{"compound": "amorphous In-Zn oxide (In:Zn = 5:1)", "system": "In atom (with a share of the trapped electrons; neighbours O at 2.05, 2.06 and 2.19 Å; nearest metal In at 2.82 Å; 2.88 Å from the defect) at an O vacancy holding one H (charge -1; as H on metal; the missing O was bonded to 3 In; nearest metals In at 1.7 Å, In at 2.0 Å, In at 2.3 Å, In at 2.9 Å and Zn at 3.4 Å)", "method": "r²SCAN", "remark": "a learned potential made the glass; the structure isn't a minimum in HSE06; it may ionize in a larger cell; metals trap two of the electrons, and in HSE06 such forms are almost never as stable as charge +1", "number of s electrons gained within the atom's sphere on introducing the defect": 0.16}
{"compound": "amorphous mixed oxide of indium, gallium and zinc in the atomic proportions 1:3:2", "system": "Ga atom (with a share of the trapped electrons; neighbours O at 1.95, 1.95 and 1.98 Å; nearest metal Zn at 2.56 Å; 1.46 Å from the defect) at an O vacancy with one H 2.6 Å away (charge -1; as H on metal; the missing O was bonded to 1 Ga and 3 Zn; the metals nearest to the vacant site are Ga at 1.5 Å, Zn at 1.7 Å, Zn at 1.8 Å, Zn at 3.0 Å and Ga at 3.3 Å)", "method": "r²SCAN", "remark": "a learned potential made the glass; metals trap two of the electrons, and in HSE06 such forms are almost never as stable as charge +1", "number of s electrons gained within the atom's sphere on introducing the defect": 0.12}